At the HSE06+SOC level, n-type carriers in orthorhombic LiB6C (Amm2) shows a highest power factor normalised by the relaxation time at 300 K of 2.5 ×10¹⁰ W/(m K² s), a highest power factor normalised by the relaxation time at 600 K of 7.0 ×10¹⁰ W/(m K² s) and a highest power factor normalised by the relaxation time at 900 K of 12 ×10¹⁰ W/(m K² s). At the HSE06+SOC level, holes in monoclinic ordered MgGeAs1.5P0.5 (C2) shows a maximum power factor per unit relaxation time (PF/τ) for Seebeck magnitudes ≥ 100 μV/K at 300 K of 7.2 ×10¹⁰ W/(m K² s). According to HSE06+SOC, n-type carriers in monoclinic Sr2Ca3P4 (P21/c) has a highest power factor normalised by the relaxation time at 300 K of 49 ×10¹⁰ W/(m K² s), a highest power factor normalised by the relaxation time at 600 K of 73 ×10¹⁰ W/(m K² s) and a highest power factor normalised by the relaxation time at 900 K of 85 ×10¹⁰ W/(m K² s). At the r2SCAN+SOC level, electrons in HfS3 (Cmcm) shows a highest power factor normalised by the relaxation time at 300 K of 9.3 ×10¹⁰ W/(m K² s), a highest power factor normalised by the relaxation time at 600 K of 30 ×10¹⁰ W/(m K² s) and a highest power factor normalised by the relaxation time at 900 K of 60 ×10¹⁰ W/(m K² s).